Computed values

## monoclinic Pr4Y11S22 [#12]
r²SCAN results
mean Bader charge (Pr): 1.94 e
mean Bader charge (Y): 2.03 e
mean Bader charge (S): -1.37 e

## RbRu(NH3)6(ClO4)2Cl2 [R-3]
r²SCAN+rVV10 results
distance to the next valence band of its spin: 0.00 eV
distance to the valence top of the other spin: 0.46 eV

## orthorhombic Sr6In5Al [#65]
r²SCAN results
mean Bader charge (Sr): 1.27 e
mean Bader charge (In): -1.27 e
mean Bader charge (Al): -1.27 e

## trigonal CsMgMoCl6 [#149]
HSE results
sizes of the largest moments within atomic spheres (Mo): 2.12 μB

## AuSn3Se4 [I4/mmm]
r²SCAN+rVV10 results
plasma frequency: 3.89 eV
rms Fermi velocity: 6.88 ×10⁵ m/s
resistivity times mean free path: 22.9 ×10⁻¹⁶ Ω m²
lowest plasma frequency: 3.75 eV
highest plasma frequency: 4.14 eV
resistivity times mean free path along best axis: 20.6 ×10⁻¹⁶ Ω m²

## monoclinic Rb2LiVCl6 [#12]
r²SCAN+U+rVV10 results
net magnetic moment: 0.0 μB per atom

## C20H11ClN2O3 [P-1]
r²SCAN+rVV10 results
formation energy: -0.1 eV per atom

## triclinic SrTi4O8 [#2]
GW (G0W0@HSE06) results
calculated band gap: 2.2 eV

## orthorhombic BaYCuTe2Se [#63]
r²SCAN+rVV10 shifted to the HSE06 gap results
refractive index at 589 nm (along a): 3.14
refractive index at 589 nm (along b): 3.21
refractive index at 589 nm (along c): 3.08

## tetragonal Hf2TiSi2 [#127]
r²SCAN results
states at the Fermi level per eV per atom of its element (Hf 5d): 0.40
states at the Fermi level per eV per atom of its element (Ti 3d): 0.80
states at the Fermi level per eV per atom of its element (Si 3p): 0.062

## rhombohedral Ba3Rh6PtB2 [#166]
r²SCAN results
plasma frequency: 3.16 eV
rms Fermi velocity: 3.74 ×10⁵ m/s
resistivity times mean free path: 19.8 ×10⁻¹⁶ Ω m²
lowest plasma frequency: 2.99 eV
highest plasma frequency: 3.48 eV
resistivity times mean free path along best axis: 17.1 ×10⁻¹⁶ Ω m²

## monoclinic CuAu2F12 [#15]
r²SCAN results
calculated least direct gap: 0.73 eV
calculated band gap with spin-orbit coupling: 0.74 eV

## tetragonal ordered Hf0.2Zr0.8Co [#123]
r²SCAN results
shear modulus: 70.7 GPa
Young's modulus: 181 GPa
Poisson ratio: 0.28
density: 8.49 g/cm³
hydrostatic bulk modulus: 137 GPa
universal anisotropy index: 0.01

## monoclinic KCeVO5 [#15]
r²SCAN results
electrons per atom (filled shells, V 3d): 2.9
band centre from the valence band top (filled shells, V 3d): -3.07 eV
electrons per atom (filled shells, O 2p): 4.7
band centre from the valence band top (filled shells, O 2p): -1.89 eV

## tetragonal UCr2Si2 [#139]
r²SCAN results
interband ε2 (3 eV): 15
interband ε2 (5 eV): 8.7

## monoclinic La3IrIn [#11]
r²SCAN results
colour CIELAB (L*): 78
colour CIELAB (a*): 2
colour CIELAB (b*): 5
colour CIELAB (C*): 6

## monoclinic TlEu(SO4)2 [#13]
r²SCAN shifted to the HSE06 gap results
refractive index at long wavelengths: 1.74
electronic permittivity: 3.02
refractive index at 589 nm: 1.80
birefringence at long wavelengths: 0.109
birefringence at 589 nm: 0.157
onset of direct absorption at 1 per μm: 2.74 eV

## Cu2CdGeSe2S2 [C2]
r²SCAN results
bulk over shear modulus: 2.58
longitudinal sound speed: 4.53 km/s
transverse sound speed: 2.29 km/s
mean sound speed: 2.57 km/s
Debye temperature: 276 K
minimum lattice thermal conductivity: 0.66 W/(m K)

## La(OH)2F [P21/m]
HSE results
calculated band gap: 6.3 eV

## hexagonal K3NaOs2O9 [#194]
r²SCAN results
sizes of spin moments (with spin-orbit coupling, Os): 0.33 μB

## KBiTeO6 [P312]
r²SCAN results
quadrupole coupling size (Bi): 172 MHz
highest NQR line (Bi): 28.6 MHz
field gradient Vzz (Te): 3.11 ×10²¹ V/m²
field gradient's asymmetry (Te): 0.00
field gradient Vzz (O): 11.2 ×10²¹ V/m²
field gradient's asymmetry (O): 0.99

## trigonal TlY(SO4)2 [#164]
r²SCAN shifted to the HSE06 gap results
onset of direct absorption at 1 per μm: 6.92 eV
calculated onset above band gap: 0.29 eV
onset of direct absorption at 10 per μm: 7.43 eV
direct absorption at 589 nm: 0.00 per μm
efficiency of an ideal solar cell 0.5 μm thick by direct absorption: 0.0 %

## rhombohedral FrAmPo2 [#166]
r²SCAN+rVV10 results
largest spin moment within a sphere: 6.34 μB

## CrBAsO [Pmc21]
r²SCAN results
field gradient Vzz (Cr): -2.24 ×10²¹ V/m²
field gradient's asymmetry (Cr): 0.79
quadrupole coupling size (Cr): 8.14 MHz
highest NQR line (Cr): 4.47 MHz
field gradient Vzz (B): -0.67 ×10²¹ V/m²
field gradient's asymmetry (B): 0.58

## monoclinic Pb2IrF8 [#12]
r²SCAN results
electron density of states mass: 8.6 m_e
effective density of conduction states at 300 K: 6.4e+20 per cm³
distance to the next conduction band of its spin: 1.87 eV
distance to the conduction bottom of the other spin: 1.67 eV
hole mass: 13 m_e
hole density of states mass: 7.5 m_e

## Tl3UI7 [P1]
r²SCAN+U results
calculated least direct gap: 1.05 eV
calculated band gap with spin-orbit coupling: 0.91 eV

## K2Cu2TiTe4 [C222]
r²SCAN+rVV10 shifted to the HSE06 gap results
calculated onset above band gap: 0.52 eV
onset of direct absorption at 10 per μm: 2.15 eV
direct absorption at 589 nm: 7.0 per μm
efficiency of an ideal solar cell 0.5 μm thick by direct absorption: 19.3 %

## tetragonal BaAgIn2Sn [#107]
r²SCAN results
absorption of a small sphere in water (400 to 700 nm): 13 μm²/μm³
absorption of a small sphere in water (700 to 1350 nm): 4.7 μm²/μm³

## cubic Li3Ni4Ge4 [#217]
r²SCAN results
interband ε2 (0.5 eV): 48
interband ε2 (0.75 eV): 40
interband ε2 (1 eV): 24
interband ε2 (1.25 eV): 18
interband ε2 (1.5 eV): 13
interband ε2 (2 eV): 15

## orthorhombic Sr2Pd5Sn3 [#72], 119Sn Mössbauer spectrum
r²SCAN results
mean isomer shift against CaSnO3 or SnO2: 1.82 mm/s

## orthorhombic MgZnSnO4 [#74]
r²SCAN results
elastic constant (C11): 235 GPa
elastic constant (C12): 79.4 GPa
elastic constant (C13): 115 GPa
elastic constant (C22): 318 GPa
elastic constant (C23): 122 GPa
elastic constant (C33): 220 GPa

## Ag5BiSe6 [C2/m]
r²SCAN results
permittivity at 633 nm (ε1): -0.82
permittivity at 633 nm (ε2): 6.9